First-principles data

orthorhombic ZrNi2Pt (space group #63) by DFT (r2SCAN) → colour CIELAB (L*) 82, colour CIELAB (a*) 0.00, colour CIELAB (b*) 1, colour CIELAB (C*) 1
tetragonal TiPd2Au (space group #123) by DFT (r2SCAN) → colour CIELAB (L*) 78, colour CIELAB (a*) 6, colour CIELAB (b*) -5, colour CIELAB (C*) 8
tetragonal Cu6TiNbS8 (space group #115) by DFT (r2SCAN) → colour CIELAB (L*) 57, colour CIELAB (a*) -1, colour CIELAB (b*) -10, colour CIELAB (C*) 10
orthorhombic NdNiSn (space group #62) by DFT (r2SCAN) → colour CIELAB (L*) 72, colour CIELAB (a*) 2, colour CIELAB (b*) -2, colour CIELAB (C*) 2
orthorhombic TaReSi (space group #46) by DFT (r2SCAN) → colour CIELAB (L*) 79, colour CIELAB (a*) -2, colour CIELAB (b*) 2, colour CIELAB (C*) 3
tetragonal ordered HfIn0.5Al0.5 (space group #123) by DFT (r2SCAN) → colour CIELAB (L*) 75, colour CIELAB (a*) -2, colour CIELAB (b*) 4, colour CIELAB (C*) 4
Sc2MgPt (space group P4/mmm) by DFT (r2SCAN) → colour CIELAB (L*) 77, colour CIELAB (a*) 1, colour CIELAB (b*) 9, colour CIELAB (C*) 9
C15 NdPt2 by DFT (r2SCAN) → colour CIELAB (L*) 83, colour CIELAB (a*) -2, colour CIELAB (b*) 3, colour CIELAB (C*) 4
tetragonal ZrZn2In (space group #123) by DFT (r2SCAN) → colour CIELAB (L*) 75, colour CIELAB (a*) -5, colour CIELAB (b*) -1, colour CIELAB (C*) 5
Ag2AuSbTe4 (space group P2/m) by r2SCAN+rVV10 → colour CIELAB (L*) 83, colour CIELAB (a*) -3, colour CIELAB (b*) -1, colour CIELAB (C*) 3
monoclinic LaHgGe (space group #12) by DFT (r2SCAN) → colour CIELAB (L*) 72, colour CIELAB (a*) 2, colour CIELAB (b*) -2, colour CIELAB (C*) 3
Ga3Al13 (space group Amm2) by DFT (r2SCAN) → colour CIELAB (L*) 96, colour CIELAB (a*) 0.00, colour CIELAB (b*) -1, colour CIELAB (C*) 1